First-principles data

crystal, symmetry, experiment, method, result
LaYCd6, "P4/mmm, No. 123", -, GGA-PBEsol, single-crystal elastic constant C33 83.09 GPa; single-crystal elastic constant C44 35.23 GPa; Poisson's ratio (Hill) 0.331; longitudinal sound velocity v_l (polycrystalline) 3.465 km/s; transverse elastic wave velocity in the polycrystal 1.742 km/s; elastic Debye temperature θ_D 204.6 K
Sr3Pd4Bi2Sb2, "P-3m1, No. 164", -, GGA-PBEsol, single-crystal elastic constant C33 74.27 GPa; single-crystal elastic constant C44 24.79 GPa; Poisson's ratio (Hill) 0.314
Zr2TaSiC4, "P3m1, No. 156", -, GGA-PBEsol, single-crystal elastic constant C33 303.3 GPa; single-crystal elastic constant C44 28.25 GPa; Poisson's ratio (Hill) 0.365; longitudinal sound velocity v_l (polycrystalline) 6.050 km/s; transverse elastic wave velocity in the polycrystal 2.791 km/s; elastic Debye temperature θ_D 388.0 K
alpha-titanium sesquioxide, -, "Poisson's ratio = 0.303 (α-Al2O3 type, 300 K, Hill average of single-crystal constants, ultrasonic pulse), longitudinal speed of sound = 8.523 km/s (α-Al2O3 type, 300 K, Hill average of single-crystal constants, ultrasonic pulse), transverse speed of sound = 4.543 km/s (α-Al2O3 type, 296 K, Hill average of single-crystal constants, ultrasonic pulse), Debye temperature = 674 K (corundum, calorimetric)", r²SCAN, single-crystal elastic constant C33 321.1 GPa; single-crystal elastic constant C44 112.3 GPa; Poisson's ratio (Hill) 0.317; longitudinal sound velocity v_l (polycrystalline) 8.841 km/s; transverse elastic wave velocity in the polycrystal 4.581 km/s; elastic Debye temperature θ_D 701.4 K
Nb2WSi2, "P4/mbm, No. 127", -, GGA-PBEsol, single-crystal elastic constant C33 310.5 GPa; single-crystal elastic constant C44 156.9 GPa; Poisson's ratio (Hill) 0.258; longitudinal sound velocity v_l (polycrystalline) 6.549 km/s; transverse elastic wave velocity in the polycrystal 3.743 km/s; elastic Debye temperature θ_D 501.3 K
Nb2W2S7Te, "P3m1, No. 156", -, rVV10, single-crystal elastic constant C33 58.09 GPa; single-crystal elastic constant C44 5.67 GPa; Poisson's ratio (Hill) 0.342
LaNi2In, "P6_3/mmc, No. 194", -, GGA-PBEsol, single-crystal elastic constant C33 90.04 GPa; single-crystal elastic constant C44 32.03 GPa; Poisson's ratio (Hill) 0.308; longitudinal sound velocity v_l (polycrystalline) 3.832 km/s; transverse elastic wave velocity in the polycrystal 2.016 km/s; elastic Debye temperature θ_D 250.2 K
Y3Au2Ga, "P4/mmm, No. 123", -, GGA-PBEsol, single-crystal elastic constant C33 119.2 GPa; single-crystal elastic constant C44 40.81 GPa; Poisson's ratio (Hill) 0.322; longitudinal sound velocity v_l (polycrystalline) 3.834 km/s; transverse elastic wave velocity in the polycrystal 1.966 km/s; elastic Debye temperature θ_D 233.0 K
Sc4Cu2ZnAl, "R-3m, No. 166", -, GGA-PBEsol, single-crystal elastic constant C33 172.4 GPa; single-crystal elastic constant C44 36.25 GPa; Poisson's ratio (Hill) 0.305; longitudinal sound velocity v_l (polycrystalline) 5.507 km/s; transverse elastic wave velocity in the polycrystal 2.917 km/s; elastic Debye temperature θ_D 373.1 K
V2MoSi, "P4_2/mmc, No. 131", -, HSE, single-crystal elastic constant C33 441.6 GPa; single-crystal elastic constant C44 111.2 GPa; Poisson's ratio (Hill) 0.269; longitudinal sound velocity v_l (polycrystalline) 7.616 km/s; transverse elastic wave velocity in the polycrystal 4.282 km/s; elastic Debye temperature θ_D 599.7 K
BaLa4, "I4/mmm, No. 139", -, GGA-PBEsol, single-crystal elastic constant C33 36.46 GPa; single-crystal elastic constant C44 18.42 GPa; Poisson's ratio (Hill) 0.207; longitudinal sound velocity v_l (polycrystalline) 2.565 km/s; transverse elastic wave velocity in the polycrystal 1.559 km/s; elastic Debye temperature θ_D 154.2 K
ZrNi2Ge3, I4/mmm, -, GGA-PBEsol, single-crystal elastic constant C33 282.6 GPa; single-crystal elastic constant C44 82.39 GPa; Poisson's ratio (Hill) 0.278; longitudinal sound velocity v_l (polycrystalline) 5.641 km/s; transverse elastic wave velocity in the polycrystal 3.131 km/s; elastic Debye temperature θ_D 420.2 K
Ba3SiGe2O9, "R-3m, No. 166", -, GGA-PBEsol, single-crystal elastic constant C33 336.7 GPa; single-crystal elastic constant C44 56.19 GPa; max. Γ phonon freq. (computed cell) 753.6 cm-1; ΔE_mix vs. R-3m BaSiO3 and R-3m BaGeO3 -17.84 meV per atom; Poisson's ratio (Hill) 0.256; longitudinal sound velocity v_l (polycrystalline) 5.997 km/s
ZrCr2Al4, "I4/mmm, No. 139", -, GGA-PBEsol, single-crystal elastic constant C33 330.4 GPa; single-crystal elastic constant C44 72.39 GPa; Poisson's ratio (Hill) 0.251; longitudinal sound velocity v_l (polycrystalline) 7.355 km/s; transverse elastic wave velocity in the polycrystal 4.239 km/s; elastic Debye temperature θ_D 571.9 K
La2FeZnC, "P4/mmm, No. 123", -, HSE, single-crystal elastic constant C33 296.6 GPa; single-crystal elastic constant C44 29.82 GPa; Poisson's ratio (Hill) 0.277
La8Sb5S3, "R-3m, No. 166", -, r²SCAN, single-crystal elastic constant C33 92.55 GPa; single-crystal elastic constant C44 51.58 GPa; Poisson's ratio (Hill) 0.259; longitudinal sound velocity v_l (polycrystalline) 4.307 km/s; transverse elastic wave velocity in the polycrystal 2.455 km/s; elastic Debye temperature θ_D 256.9 K
RuRh3, "I4/mmm, No. 139", "Rh0.75Ru0.25 (alloy, Fm-3m): Debye temperature = 396.9 K (calorimetric, from 1.4 to 4.2 K data, low-temperature specific heat)", GGA-PBEsol, single-crystal elastic constant C33 494.4 GPa; single-crystal elastic constant C44 229.6 GPa; Poisson's ratio (Hill) 0.245; longitudinal sound velocity v_l (polycrystalline) 6.663 km/s; transverse elastic wave velocity in the polycrystal 3.871 km/s; elastic Debye temperature θ_D 537.6 K
Ti3VC2Sb2, "P3m1, No. 156", -, GGA-PBEsol, single-crystal elastic constant C33 266.5 GPa; single-crystal elastic constant C44 106.2 GPa; Poisson's ratio (Hill) 0.282; longitudinal sound velocity v_l (polycrystalline) 6.245 km/s; transverse elastic wave velocity in the polycrystal 3.443 km/s; elastic Debye temperature θ_D 472.0 K
Y3Ru2Ni, "P4/mmm, No. 123", -, r²SCAN, single-crystal elastic constant C33 188.6 GPa; single-crystal elastic constant C44 38.21 GPa; Poisson's ratio (Hill) 0.303; longitudinal sound velocity v_l (polycrystalline) 4.784 km/s; transverse elastic wave velocity in the polycrystal 2.541 km/s; elastic Debye temperature θ_D 314.6 K
Sc4Pt3Ga, "R-3m, No. 166", -, GGA-PBEsol, single-crystal elastic constant C33 205.2 GPa; single-crystal elastic constant C44 29.64 GPa; Poisson's ratio (Hill) 0.366; longitudinal sound velocity v_l (polycrystalline) 4.316 km/s; transverse elastic wave velocity in the polycrystal 1.984 km/s; elastic Debye temperature θ_D 255.9 K
Sc4RhPd2Ag, R-3m, -, GGA-PBEsol, single-crystal elastic constant C33 182.5 GPa; single-crystal elastic constant C44 42.28 GPa; Poisson's ratio (Hill) 0.340; longitudinal sound velocity v_l (polycrystalline) 4.986 km/s; transverse elastic wave velocity in the polycrystal 2.456 km/s; elastic Debye temperature θ_D 315.7 K
Ga5As4Sb, "I-4, No. 82", -, GGA-PBEsol, single-crystal elastic constant C33 102.9 GPa; single-crystal elastic constant C44 51.07 GPa; Poisson's ratio (Hill) 0.244; empirically estimated Vickers hardness 6.077 GPa; longitudinal sound velocity v_l (polycrystalline) 4.695 km/s; transverse elastic wave velocity in the polycrystal 2.733 km/s
K2MgSnS4, I-42m, -, GAM, single-crystal elastic constant C33 86.81 GPa; single-crystal elastic constant C44 9.25 GPa; max. Γ phonon freq. (computed cell) 359.0 cm-1; Poisson's ratio (Hill) 0.261; longitudinal sound velocity v_l (polycrystalline) 3.890 km/s; transverse elastic wave velocity in the polycrystal 2.212 km/s
BaCu2Al, "P6_3/mmc, No. 194", -, GGA-PBEsol, single-crystal elastic constant C33 77.92 GPa; single-crystal elastic constant C44 9.08 GPa; Poisson's ratio (Hill) 0.330; longitudinal sound velocity v_l (polycrystalline) 3.885 km/s; transverse elastic wave velocity in the polycrystal 1.958 km/s; elastic Debye temperature θ_D 232.4 K
Ta3Nb4, I4/mmm, -, GGA-PBEsol, single-crystal elastic constant C33 278.9 GPa; single-crystal elastic constant C44 40.85 GPa; Poisson's ratio (Hill) 0.381; longitudinal sound velocity v_l (polycrystalline) 4.590 km/s; transverse elastic wave velocity in the polycrystal 2.014 km/s; elastic Debye temperature θ_D 260.3 K
La2NiAl4Ge2, "I4/mmm, No. 139", -, GGA-PBEsol, single-crystal elastic constant C33 193.2 GPa; single-crystal elastic constant C44 49.43 GPa; Poisson's ratio (Hill) 0.225; longitudinal sound velocity v_l (polycrystalline) 5.385 km/s; transverse elastic wave velocity in the polycrystal 3.208 km/s; elastic Debye temperature θ_D 391.5 K
Ca4GaP, "P4/mmm, No. 123", -, GGA-PBEsol, single-crystal elastic constant C33 79.74 GPa; single-crystal elastic constant C44 15.30 GPa; Poisson's ratio (Hill) 0.273
Sr2RuGa, R3m, -, HSE, single-crystal elastic constant C33 26.43 GPa; single-crystal elastic constant C44 3.43 GPa; Poisson's ratio (Hill) 0.341
Ru3PtAl4, "R-3m, No. 166", -, GGA-PBEsol, single-crystal elastic constant C33 389.9 GPa; single-crystal elastic constant C44 126.3 GPa; Poisson's ratio (Hill) 0.258; longitudinal sound velocity v_l (polycrystalline) 6.411 km/s; transverse elastic wave velocity in the polycrystal 3.660 km/s; elastic Debye temperature θ_D 511.2 K
LiCuGa2Se4, "I-42m, No. 121", -, r²SCAN, single-crystal elastic constant C33 77.16 GPa; single-crystal elastic constant C44 32.24 GPa; max. Γ phonon freq. (computed cell) 378.2 cm-1; Poisson's ratio (Hill) 0.299; longitudinal sound velocity v_l (polycrystalline) 4.285 km/s; transverse elastic wave velocity in the polycrystal 2.295 km/s
Ti2PdSi2, P4/mbm, -, GGA-PBEsol, single-crystal elastic constant C33 230.0 GPa; single-crystal elastic constant C44 129.4 GPa; Poisson's ratio (Hill) 0.246; longitudinal sound velocity v_l (polycrystalline) 7.207 km/s; transverse elastic wave velocity in the polycrystal 4.182 km/s; elastic Debye temperature θ_D 566.9 K
SrMgAl4, "P6/mmm, No. 191", -, GGA-PBEsol, single-crystal elastic constant C33 67.93 GPa; single-crystal elastic constant C44 21.60 GPa; Poisson's ratio (Hill) 0.278; longitudinal sound velocity v_l (polycrystalline) 5.303 km/s; transverse elastic wave velocity in the polycrystal 2.940 km/s; elastic Debye temperature θ_D 348.4 K